DFT results

- Zr2N2S (space group I4/mmm, No. 139): AM05 calculated minimum direct band gap 1.025 eV
- InAlN2 (space group R3m), -0.8% biaxial strain in the (10-10) plane: DD-RSH-CAM calculated minimum direct band gap 2.164 eV; vs experimental value: Al0.5In0.5N (alloy, wurtzite, P63mc): optical gap = 2.56 eV (film, sputtered on sapphire, degenerate n-type 10^20-10^21 cm-3, Burstein-Moss shifted)
- PtSBr2 (space group P2_1/m, No. 11), ε_biax = +2% in the (100) plane: HSE06 calculated minimum direct band gap 2.154 eV
- Cs2Mg2Si2O7 (space group P-31m): evGW@r2SCAN calculated minimum direct band gap 7.816 eV
- LuGaO3 (space group R-3c): WC calculated minimum direct band gap 3.474 eV
- Al7N2P5 (space group R3m, No. 160), at the lattice parameters of Ga7N2P5: HSE06 calculated minimum direct band gap 1.059 eV
- Pb2Sn2MgTe5 (space group R3m, No. 160): r2SCAN+SOC calculated minimum direct band gap 0.197 eV
- Pb3SeTe2 (space group Immm, No. 71), ε_biax = +2% in the (001) plane, all other strains zero: LC-ωPBE calculated minimum direct band gap 4.479 eV
- LuCuSSe (space group P3m1, No. 156): HSE03 calculated minimum direct band gap 2.573 eV
- In3AlAs2Sb2 (space group Pmm2): r2SCAN0 calculated minimum direct band gap 1.454 eV
- W2SO5 (space group P4mm, No. 99), ε_biax = +1.5% in the (110) plane: AM05 calculated minimum direct band gap 0.596 eV
- TlInCl3 (space group R3, No. 146), ε_biax = +1.5% in the (0001) plane: HSE06 calculated minimum direct band gap 3.135 eV